DFT results

According to GGA-PBEsol, a (110)-oriented slab of Cs2WCl6 (cesium hexachlorotungstate(IV)) (about 7 Å thick, with Br for the outermost Cl) has an avg. NN distance rNN of 2.647 Å, a distance between the outermost atomic planes of 7.149 Å and a nearest-neighbor distance between a substituted site and the rest of the film of 2.492 Å. According to GGA-PBEsol, a neutral Al-on-P antisite in Al2PAs (space group R3m) (under +1% of biaxial strain in the (0001) plane ({111} on the underlying cubic axes), 64-atom cell, from the pure elements) has a formation energy of 4.0 eV. According to r²SCAN, a (0001)-oriented slab of HfTi3 (about 9 Å thick, with In for the outermost Hf) has a net magnetization of 0.4 μB per atom. At the HSE06@PBE level, the (110) surface of In2Si2O7 (space group C2/m) (15.6 Å film) shows a calculated energy gap of 4.1 eV. At the HSE level, the (11-20) face of SrZrO2 (space group No. 160) (5.5 Å film) shows an ionization potential of 2.7 eV. At the r²SCAN level, a two-dimensional crystal of MgFeClBr3 shows an ionization potential of 5.7 eV. At the PET-OMat-S (machine-learned potential) level, the (1 1 0) face of chalcopyrite copper aluminum ditelluride (6.5 Å film) shows a surface energy of 0.3 J/m². According to AM05, NaLiTa2O6 (space group No. 146) has a ΔHf of -2.7 eV per atom.